Computed values

| formula | symmetry | system | method | remark | result |
|---|---|---|---|---|---|
| NbWS3Te | No. 6 | - | r²SCAN+D3(BJ) | - | a 5.789 Å; lattice constant b 3.348 Å; c 6.612 Å |
| Nb6MnRh | Pm-3 | neutral Rh vacancy, 32-atom cell | r2SCAN | - | DOS within ~0.4 eV of EF 0.978 states/eV per atom |
| iron(II) niobate | No. 12 | - | PBEsol | - | bulk modulus K 114 GPa |
| Sc4NS | C2/m | C substituting for S, 1 in 6 | r²SCAN+SOC | - | DOS within ~0.4 eV of EF 0.628 states/eV per atom |
| Sr2Ni4Ga3Sn | No. 21 | - | TASK | - | DOS within ~0.4 eV of EF 0.516 states/eV per atom |
| Mg2LaZn4 (100) | No. 139 | 3.5 Å thin film | r²SCAN+SOC | - | DOS within ~0.2 eV of EF 0.864 states/eV per atom |
| Hf2V3Fe | No. 166 | neutral Hf-on-Fe antisite defect (Hf_Fe), 24-atom simulation cell | r2SCAN | - | mean outward relaxation of the nearest neighbours around the defect 0.176 Å; maximum host-atom displacement 0.181 Å |
| Cs2CoSe2F | No. 164 | - | PBEsol | doubtful | directionally averaged hole effective mass (harmonic mean) 2.056 m0 |
| YAgSnTe3 (010) | No. 11 | 8.5 Å thin film | PBEsol | - | calculated E_gap 0.69 eV |
| Mo2CoNi2Si4 (10-10) | No. 164 | 6.5 Å thin film | PBEsol | - | DOS within ~0.2 eV of EF 0.678 states/eV per atom |
| Sr4RhAg2 (110) | No. 12 | 8.8 Å thin film | r²SCAN+rVV10 | - | DOS within ~0.2 eV of EF 0.649 states/eV per atom |
| CuSiO3 | Pmma | - | r²SCAN+D3(BJ) | not the ground state | largest atomic spin magnetic moment 0.722 μ_B |
| YTe2 | P4/nmm | neutral Te-on-Y antisite, 24-atom cell, Y-rich | PBEsol | doubtful: the cell's symmetry or starting geometry may have kept it from a lower structure | formation enthalpy 6.43 eV |
| Pb3CdSeTe3 (010) | No. 38 | 17.6 Å thin film | HISS | - | ionization potential 5.00 eV |
| Pd8Cu3 | C2/m | (100) surface, 8.3 Å film | r2SCAN | - | DOS within ~0.2 eV of EF 1.242 states/eV per atom |
| Cu3AsS4 | P-43m | - | r²SCAN+SOC | - | DOS within ~0.4 eV of EF 0.360 states/eV per atom |
| WSn3S4Se4 | No. 160 | neutral Sn vacancy (V_Sn), 48-atom simulation cell | HSE06 | - | DOS within ~0.4 eV of EF 0.224 states/eV per atom |
| TaMo2CN2 (11-20) | No. 187 | 4.3 Å thin film | r²SCAN+SOC | doubtful: it includes the strain energy of another functional's geometry | surface formation energy 3.18 J m⁻² |
| TaRhNi4 | F-43m | neutral Rh vacancy, 24-atom cell, from the pure elements | revTPSS | doubtful: it includes the strain energy of another functional's geometry | formation enthalpy 3.17 eV |
| Sn2PtSe6 | R-3 | - | HSE06 | - | average electron effective mass 0.76 m0 |
| Pd6Ag2B | Fm-3m | - | r2SCAN | - | DOS within ~0.2 eV of EF 0.348 states/eV per atom |
| M-type gadolinium tantalate (110) | No. 15 | 4.8 Å thin film | r2SCAN | - | ionization potential 5.30 eV |
| ScTiPd6 | P4/mmm | Au substituting for Pd (next to 8 Pd and 4 Ti), 1 in 24 | PET-OMat-S (machine-learned potential) | - | substitution energy 0.15 eV |
| Ca2Pd4AgSb3 | No. 115 | neutral Pd-on-Sb antisite defect (Pd_Sb) (4-fold site), 30-atom simulation cell | PBEsol | - | DOS within ~0.4 eV of EF 0.480 states/eV per atom |
| UV2O6 | No. 12 | - | PBEsol | - | largest atomic spin magnetic moment 1.362 μ_B |
| InGa2BP4 | No. 38 | - | r2SCAN | - | volume 19.3 Å³ per atom |
| MnCo2Ge | No. 123 | neutral Ge-on-Co antisite defect (Ge_Co), 32-atom simulation cell | r2SCAN | - | DOS within ~0.4 eV of EF 0.344 states/eV per atom; spin polarization P close to the Fermi level 40.23 %; total spin moment per cell 41.24 μ_B; largest atomic spin magnetic moment 3.311 μ_B |
| FeCoNi3 (010) | No. 63 | 17.3 Å thin film | PBEsol | - | average nearest-neighbor distance 2.424 Å; slab thickness between the outermost nuclei 15.49 Å; separation of the closest pair of atoms 2.393 Å |
| HfNb2Ge | - | (001)-cut slab, around 8 Å in thickness, indices relative to the ordered structure's axes, outermost Nb exchanged for Zr | vdW-DF-C09 | - | DOS within ~0.2 eV of EF 0.966 states/eV per atom |
| SrRh6Sb3As | No. 187 | Ru dopant on a Rh site (Ru_Rh) (11-fold site), 1 out of 18 | r2SCAN | - | a 7.512 Å; c 3.989 Å; average distance from the dopant site to its 11 nearest neighbors 2.866 Å; relative change in mean atomic volume -0.085 % |
| copper germanium selenide | No. 157 | Si dopant on a Ge site (Si_Ge), 1 out of 6 | HISS | - | DOS within ~0.4 eV of EF 0.092 states/eV per atom |
| Hf6CoPd2 (010) | No. 38 | 20.6 Å thin film | PBEsol | - | surface formation energy 1.65 J m⁻² |